Calculated properties

| compound | case | method | remark | electron impact energy at maximum σ_ion [eV] |
|---|---|---|---|---|
| gaseous GaMe2(hmds) | name: (bis(trimethylsilyl)amido)dimethylgallium | binary-encounter-Bethe (BEB) theory on Hartree-Fock orbitals with an ωB97M-V threshold | not checked against measurements | 73 |
| gaseous SiMe(NMe2)2 | name: bis(dimethylamido)(methyl)silicon | binary-encounter-Bethe (BEB) theory on G0W0 levels//ωB97X-D3(BJ) | not checked against measurements | 70 |